1. SrY2O4 [Fd-3m]: r2SCAN shifted to the HSE06 gap direct optical absorption onset E_onset at 10 μm⁻¹ 5.96 eV, direct optical absorption coefficient α at λ = 589 nm 0.00 per μm, ideal solar cell efficiency for a 0.5 μm thick absorber with direct absorption only 0.0 %
2. C26H10F2N4Se2 [#2]: r2SCAN+rVV10 shifted to the HSE06 gap direct optical absorption onset E_onset at 10 μm⁻¹ 1.44 eV, ideal solar cell efficiency for a 0.5 μm thick absorber with direct absorption only 21.3 %
3. Ba3Zn5In2O11 [#216]: r2SCAN shifted to the HSE06 gap direct optical absorption onset E_onset at 10 μm⁻¹ 4.39 eV, direct optical absorption coefficient α at λ = 589 nm 0.00 per μm, ideal solar cell efficiency for a 0.5 μm thick absorber with direct absorption only 1.6 %
4. ordered Cs0.25Li0.75SrCl3 [#204]: r2SCAN+rVV10 shifted to the HSE06 gap direct optical absorption onset E_onset at 10 μm⁻¹ 7.54 eV, direct optical absorption coefficient α at λ = 589 nm 0.00 per μm, ideal solar cell efficiency for a 0.5 μm thick absorber with direct absorption only 0.0 %
5. Mg6MnO8 [Fm-3m]: r2SCAN+U shifted to the HSE06 gap direct optical absorption onset E_onset at 10 μm⁻¹ 4.74 eV, direct optical absorption coefficient α at λ = 589 nm 0.00 per μm, ideal solar cell efficiency for a 0.5 μm thick absorber with direct absorption only 0.0 %
6. spinel MgCr2O4: r2SCAN+U shifted to the HSE06 gap direct optical absorption onset E_onset at 10 μm⁻¹ 5.36 eV, direct optical absorption coefficient α at λ = 589 nm 0.00 per μm, ideal solar cell efficiency for a 0.5 μm thick absorber with direct absorption only 0.0 %
7. Dy2(CO3)3 [#199]: r2SCAN shifted to the HSE06 gap direct optical absorption onset E_onset at 10 μm⁻¹ 8.07 eV, direct optical absorption coefficient α at λ = 589 nm 0.00 per μm, ideal solar cell efficiency for a 0.5 μm thick absorber with direct absorption only 0.0 %
8. K2NaFeH6 [C2/c]: r2SCAN shifted to the HSE06 gap direct optical absorption onset E_onset at 10 μm⁻¹ 5.53 eV, direct optical absorption coefficient α at λ = 589 nm 0.00 per μm, ideal solar cell efficiency for a 0.5 μm thick absorber with direct absorption only 1.5 %